First-principles data

single Ga_Si defect 0.5 Å beneath the Si-terminated t-MoSi2(112) surface by rev-vdW-DF2 → vertical position of Ga above the clean surface's outermost atoms -0.21 angstrom, off-center displacement of Ga 0.27 angstrom, distance between Ga and the closest Si atom 2.49 angstrom, distance between Ga and the closest Mo atom 2.64 angstrom, Bader charge of the gallium atom 0.05 e, maximum host-atom displacement 0.09 angstrom